Calculated properties

PET-MAD-S 1.6 (machine-learned potential) predicts that ZnCdSe2 (zinc cadmium selenide) (space group No. 156) (SL with (m, n) = (3, 3)) has a compression modulus of 53 GPa. PBEsol+DMFT gives Hf2Ti2PdCu intermetallic (space group No. 65) (SL with (m, n) = (1, 1)) a largest persistent d-electron local moment in the paramagnet of 0.124 μ_B, a largest instantaneous d-shell moment m_inst of 1.651 μ_B and a QP mass enhancement of 1.111. SCAN gives CrFeIr6 intermetallic (space group No. 123) (SL with (m, n) = (1, 1)) (remark: doubtful: it includes the strain energy of another functional's geometry) an enthalpy of formation of -0.22 eV per atom. rVV10 gives an atomically thin sheet of Mn2Ga2Se5 (manganese gallium selenide) (two stacked monolayers, same orientation, selenium above deeper-lying selenium) a net magnetic moment μ of 1.05 Bohr magnetons per atom. HSE06 predicts that RbCsKCu3P2 (space group No. 166) (SL with (m, n) = (2, 2)) has a calculated energy band gap of 2.09 eV. PBEsol gives CdHgZn4Se2Te4 (space group No. 21) (SL with (m, n) = (2, 2)) a V/N of 25.1 Å3/atom. HISS+SOC gives Ba2Sr2AgAuO4F2 (space group No. 8) (SL with (m, n) = (2, 2)) a calculated energy band gap of 4.18 eV. PBEsol predicts that Ba2Cu2BiAs (barium copper bismuth arsenide) (space group No. 187) (SL with (m, n) = (1, 1)) has a N(E) within ~0.4 eV of E_F of 0.303 states/eV per atom. mBJ predicts that Ba4AgAuO4F2 (space group No. 12) has a directionally averaged hole effective mass (harmonic mean) of 2.734 m_0. OFR2 gives In4SeS (space group No. 38) a calculated energy band gap of 0.00 eV. r2SCAN predicts that MgAs2 (magnesium arsenide) (space group No. 98) has a calculated energy band gap of 1.17 eV. PBEsol gives Pt2Si (platinum silicide) (space group No. 139) a calculated energy band gap of 0.00 eV. HSEsol gives CoNiSi2 (cobalt nickel silicide) (space group No. 11) (SL with (m, n) = (1, 1)) a N(E) within ~0.4 eV of E_F of 0.186 states/eV per atom. LAK gives ZrTiGe2 (zirconium titanium germanide) (space group No. 51) (remark: doubtful) a N(E) within ~0.4 eV of E_F of 0.467 states/eV per atom. LAK gives SrCaMg4In2O2 (space group No. 123) (SL with (m, n) = (1, 1)) a N(E) within ~0.4 eV of E_F of 0.283 states/eV per atom. optB88-vdW gives YPt2Pb intermetallic (space group No. 194) (remark: doubtful: it includes the strain energy of another functional's geometry) an enthalpy of formation of -0.81 eV per atom.